Simulation summary

Crystal, Symmetry, System, Theory, Remark, Result
SrCaMgIn7 intermetallic, P-4m2, -, r²SCAN, -, mean density of states in a window of roughly ±0.4 eV centred on EF 0.284 states/eV per atom
Co2PtGaGe, Amm2, at 6 GPa, MS-PBEl, -, mean density of states in a window of roughly ±0.4 eV centred on EF 0.632 states/eV per atom; maximum local spin moment 1.701 Bohr magnetons
SnSeS, P4/mbm, -, HSE, -, mean density of states in a window of roughly ±0.4 eV centred on EF 0.043 states/eV per atom
PdAgCuS4, Imma, -, GGA-PBEsol, "doubtful: the average over energy may be far from the value at the Fermi level itself, and can even change the other way", mean density of states in a window of roughly ±0.4 eV centred on EF 0.516 states/eV per atom
Sr4In3AuN4, I4mm, "+1.5% biaxial strain in the (001) plane, other dimensions held", HSE, -, mean density of states in a window of roughly ±0.4 eV centred on EF 0.202 states/eV per atom
BaCaCu8P4, C2/m, "+1.5% biaxial strain in the (100) plane, other dimensions held", r²SCAN, -, mean density of states in a window of roughly ±0.4 eV centred on EF 0.335 states/eV per atom; elastic strain energy 3.742 meV atom⁻¹; avg. in-plane stress (+ = tension) 2.410 GPa
barium vanadium oxide (BaV3O8), C2/m, "(001) biaxial strain, ε = +2%", DFT-LDA, "doubtful: the average over energy may be far from the value at the Fermi level itself, and can even change the other way", mean density of states in a window of roughly ±0.4 eV centred on EF 0.320 states/eV per atom
Nb12O29, C2/m, "+1.6% biaxial strain in the (100) plane, other dimensions held", GGA-PBEsol, -, mean density of states in a window of roughly ±0.4 eV centred on EF 0.178 states/eV per atom; elastic strain energy 8.733 meV atom⁻¹; avg. in-plane stress (+ = tension) 5.994 GPa
Pt5Zn3 intermetallic, Pbam, -, GGA-PBEsol, -, mean density of states in a window of roughly ±0.4 eV centred on EF 0.537 states/eV per atom; GH 72.74 GPa; Young's modulus E in the Hill approximation 196.7 GPa; νH 0.352; aggregate compressional wave velocity VP 4.322 km/s; aggregate shear-wave velocity VS 2.067 km/s
niobium tin gold carbide (Nb8Sn3AuC4), Imm2, at 6 gigapascals, optB86b-vdW, -, mean density of states in a window of roughly ±0.4 eV centred on EF 0.500 states/eV per atom
BaTl2O4, Cmcm, +1.5% uniaxial strain along [001], OFR2, -, mean density of states in a window of roughly ±0.4 eV centred on EF 0.258 states/eV per atom
As2B7InP6, P3m1, -, HSE06+D3(BJ), -, mean density of states in a window of roughly ±0.4 eV centred on EF 0.069 states/eV per atom